| compound | space group | case | functional | remark | result | experimental value |
|---|---|---|---|---|---|---|
| Sc3ZnAl3Ge2 | P-62m | - | hybrid DFT (HSE06) | - | electronic DOS in a window of about ±0.2 eV centered on the Fermi energy 0.356 states/eV per atom | - |
| dihafnium silicide | I4/mcm | Rh-on-Si substitution (Rh_{Si}), 1 in every 8 substituted | r²SCAN+SOC | doubtful: it includes the strain energy of another functional's geometry | energy of substitution 1.3 eV | - |
| BiNO4 | Aem2 | - | r²SCAN+D3(BJ) | - | volume 13 A^3/atom | - |
| Mg4Au2Zn | R-3m | - | DFT (LDA) | - | electronic DOS in a window of about ±0.4 eV centered on the Fermi energy 0.279 states/eV per atom | - |
| Rb2Cu2STe | Amm2 | As-on-S substitution (As_{S}), 1 in every 6 substituted | DFT (PBEsol) | - | energy of substitution 2.2 eV | - |
| MgHg2S3 | Cmc21 | (100) slab, 6.1 Å thick | HSE12 | - | calculated electronic band gap 3.3 eV | - |
| In2GaAl3Sb6 | Pmm2 | Zn substituting for Al (site 1 of 2), 1 in 6 | hybrid DFT (HSE06) | - | calculated width of the largest electronic gap close to E_F 1.040 eV; calculated energy of the lowest unoccupied state relative to the highest occupied state 0.000 eV | - |
| MoCS | Cmc21 | (010) slab, 20.2 Å thick | DFT (PBEsol) | - | WF 4.9 eV | - |
| kesterite Cu2ZnSnSe4 | I-4 | S substituting for Se, 1 in 20 | DFT (r2SCAN) | doubtful: the cell may not be fully relaxed | cell parameter along the c axis 11.34 angstrom | - |
| platinum dinitride | Pa-3 | W-on-Pt substitution (W_{Pt}), 1 in every 8 substituted | PET-OMat-S (machine-learned potential) | - | energy of substitution 0.9 eV | - |
| In3Ga3As2Sb4 | Pmm2 | B-on-Ga substitution (B_{Ga}) (site 1 of 3), 1 in every 6 substituted | BEEF-vdW | - | calculated energy of the lowest unoccupied state relative to the highest occupied state 0.000 eV | - |
| Sc2AsSb | R-3m | (11-20) slab, 3.9 Å thick | DFT (r2SCAN) | - | calculated electronic band gap 0.9 eV | - |
| orthorhombic copper metagermanate | Pmma | vanadium-on-Ge substitution, 1 in every 8 substituted | r²SCAN+D3(BJ) | not the ground state | unit-cell parameter a 8.224 angstrom; lattice constant b 2.950 angstrom; cell parameter along the c axis 4.831 angstrom; ⟨d⟩ from the doped site to its 4 NNs 1.765 angstrom; relative change in volume per atom -0.124 % | - |
| Ge4Zn2O4BrCl3 | P1 | - | rev-vdW-DF2 | - | mixing energy relative to Ge2ZnO2Cl2 and Ge2ZnO2Br2 in the C2/m structure 1.118 meV atom⁻¹ | - |
| Ni2AuSn4 | R-3m | In substituting for Au, 1 in 4 | r²SCAN+rVV10+SOC | doubtful: it includes the strain energy of another functional's geometry | energy of substitution 0.6 eV | - |
| In3GaAl2N6 | C2 | (100) slab, 9.9 Å thick | DFT (PBEsol) | - | E_vac − E_CBM 4.5 eV | - |
| TiHf5NbC7 | Cm | neutral antisite Nb on the Hf sublattice (Nb_{Hf}) (site 5 of 5), 42-atom host supercell, chemical potentials taken from the elemental phases | DFT (r2SCAN) | - | defect formation enthalpy ΔH_f 0.6 eV | - |
| VMoRu | P4/nmm | Fe-on-vanadium substitution (Fe_{V}), 1 in every 8 substituted | hybrid DFT (HSE06) | - | electronic DOS in a window of about ±0.4 eV centered on the Fermi energy 0.449 states/eV per atom; spin polarisation near the Fermi level 9.93 %; total spin moment per cell 4.186 Bohr magnetons; largest local magnetic moment (spin contribution) 3.536 Bohr magnetons | - |
| ScPtAg | P4/nmm | - | TM | - | calculated electronic band gap 0.0 eV | - |
| HfPtAl | P-62m | (10-10) slab, 12.3 Å thick | r²SCAN+SOC | - | specific surface energy 2.3 J m⁻² | - |
| Ta2O5 | Cmmm | H substituting for O (site 3 of 3), 5% H | hybrid DFT (HSE06) | doubtful: the cell isn't fully relaxed | calculated width of the largest electronic gap close to E_F 3.698 eV; calculated energy of the lowest unoccupied state relative to the highest occupied state 0.000 eV | undoped Ta2O5 (phase not stated): band gap 4.0 eV (approximate) |
| W3MoS5Te3 | P3m1 | neutral Te monovacancy (V_{Te}) (site 1 of 3), cell size N_atoms = 36 | rVV10 | doubtful | total spin moment per cell 0.109 Bohr magnetons; largest local magnetic moment (spin contribution) 0.030 Bohr magnetons | - |
| ScSe2 | P-1 | 2D sheet, N = 3 layers | r²SCAN+D3(BJ) | doubtful | conduction-band effective mass 1.31 m₀ | - |
| SrMg11Pt | C2/m | - | vdW-DF-C09 | - | electronic DOS in a window of about ±0.4 eV centered on the Fermi energy 0.486 states/eV per atom | - |